First-principles data

## cerium disilicide in #141, Al substitutional on Si, substitution level 1/20
DFT-HSE06 results
electronic density of states near the Fermi level (within about 0.4 eV): 0.992 states/eV per atom

## Hf5 Te4 in #87, La substitutional on Hf (13-fold site), 6.67% La substitution
DFT-PBEsol results
electronic density of states near the Fermi level (within about 0.4 eV): 0.610 states/eV per atom

## Nb3 V8 Zr1 in #156, neutral Nb on the vanadium site (site 1 of 4), 36 atoms/cell
MVS results
electronic density of states near the Fermi level (within about 0.4 eV): 1.175 states/eV per atom

## IrO2 in P42/mnm
DFT-PBEsol results
electronic density of states near the Fermi level (within about 0.4 eV): 0.462 states/eV per atom
isotropic shear modulus μ (Hill approximation): 104.5 GPa
aggregate Young's modulus Y (VRH): 280.8 GPa
elastic stiffness constant C$_{11}$: 334.3 GPa
elastic stiffness constant C$_{12}$: 280.5 GPa
elastic stiffness constant C$_{13}$: 217.4 GPa

## Ge2 Te3, Al substitutional on Ge (4-fold site) in a sheet, 3.57% Al substitution
DFT-r2SCAN results
electronic density of states near the Fermi level (within about 0.4 eV): 0.423 states/eV per atom

## Al1 Ca1 Si1 in #109, Ga substitutional on Si, substitution level 1/10
DFT-PBEsol results
electronic density of states near the Fermi level (within about 0.4 eV): 0.400 states/eV per atom

## Ag2 Al1 Te3 in #9
DFT (LDA) results
electronic density of states near the Fermi level (within about 0.4 eV): 0.492 states/eV per atom

## Fe1 Ga2 Ni1 in #123
DFT (LDA) results
electronic density of states near the Fermi level (within about 0.4 eV): 0.592 states/eV per atom

## C2 Hf2 N3 Zr3 in #160, P substitutional on C (next to 3 Hf and 3 Zr), substitution level 1/8
r2SCAN+SOC results
electronic density of states near the Fermi level (within about 0.4 eV): 0.241 states/eV per atom

## Ag6 Al1 in #12
HSE12s results
electronic density of states near the Fermi level (within about 0.4 eV): 0.235 states/eV per atom

## Ag3AsO4 in P-43n, Zn substituting for As, 1 in 4
AM05 results
electronic density of states near the Fermi level (within about 0.4 eV): 0.495 states/eV per atom

## Au6 Ca3 Ge4 Si2 in #42
DFT (LDA) results
electronic density of states near the Fermi level (within about 0.4 eV): 0.300 states/eV per atom

## Al6 Ni5 Pt1 in #65
HISS results
electronic density of states near the Fermi level (within about 0.4 eV): 0.282 states/eV per atom

## CaNi4O8 in R-3m, Cu substituting for Ni (site 1 of 2), 1 in 8
DFT (LDA) results
electronic density of states near the Fermi level (within about 0.4 eV): 0.647 states/eV per atom
spin polarization around the Fermi energy: 13.43 %
total spin magnetic moment of the cell: 1.517 μB
largest on-site spin moment: 1.003 μB

## S7 Se1 Ta1 W3 in #6, neutral vacancy on the S sublattice (site 6 of 7), 24 atoms/cell
rev-vdW-DF2 results
electronic density of states near the Fermi level (within about 0.4 eV): 0.327 states/eV per atom

## Al5 W1 in #182, Hf substitutional on W, substitution level 1/6
DFT-r2SCAN results
electronic density of states near the Fermi level (within about 0.4 eV): 0.227 states/eV per atom

## HfFe5 in F-43m
DFT-HSE06 results
electronic density of states near the Fermi level (within about 0.4 eV): 0.231 states/eV per atom
spin polarization around the Fermi energy: 24.62 %
largest on-site spin moment: 3.146 μB

## Ga3 Pt4 Sn1 Sr2 in #115, neutral interstitial Sn, 30 atoms/cell
DFT-r2SCAN results
remark: doubtful: a label or description may not fit the structure that was computed
electronic density of states near the Fermi level (within about 0.4 eV): 0.406 states/eV per atom

## A15 Nb$_{3}$Si, Pt substitutional on Nb, substitution level 1/24
DFT-PBEsol results
electronic density of states near the Fermi level (within about 0.4 eV): 0.864 states/eV per atom

## Br6 Rb2 V1 in #225
DFT-PBEsol results
electronic density of states near the Fermi level (within about 0.4 eV): 0.444 states/eV per atom
spin polarization around the Fermi energy: 96.79 %
largest on-site spin moment: 1.054 μB

## Ni1 Si1 Zr1 in #62, neutral interstitial P, 24 atoms/cell
DFT-PBEsol results
electronic density of states near the Fermi level (within about 0.4 eV): 0.490 states/eV per atom

## Au8 Ca3 Si3 in #2
DFT-PBEsol results
electronic density of states near the Fermi level (within about 0.4 eV): 0.363 states/eV per atom

## Mo3Pt2Cu3 in P-4m2, Ir substituting for Pt (next to 8 Cu and 4 Mo), 1 in 8
DFT-HSE06 results
electronic density of states near the Fermi level (within about 0.4 eV): 0.437 states/eV per atom

## TiAl3-type Pd3In in I4/mmm
r2SCAN+SOC results
electronic density of states near the Fermi level (within about 0.4 eV): 0.483 states/eV per atom